Computed values

Q: What does PBE give for a (110)-oriented surface of B3 aluminum antimonide (8.7 Å thick)?
A: The electron affinity (EA) is 3.88 eV.
Experimentally, the (110) surface of AlSb (F-43m) has an electron affinity of 3.65 eV (single crystal, (110) face, photoelectric threshold minus gap).